Calculated properties

With PBEsol ΔSCF on r2SCAN+rVV10 geometries, we obtain for a surface Hf atom (bonded to 6 O and H; 1.2 Å below the adsorbate-free surface's top heavy atom) beside intact adsorbed Si2H6 on pristine monoclinic HfO$_2$(001) (0.95 nm⁻² coverage) (remark: its lab check passed, but had no case like this; the surface is metastable, as it has a lower form; its calibration, in a metal, may not carry over; at best metastable, as a reacted form is lower; a bond of the surface opens; less sure for a transition metal in a compound) an E$_B$(Hf 4f7/2) (adsorbate-free surface E$_{vac}$ = 0, calibrated to one experimental line) of 21.76 eV.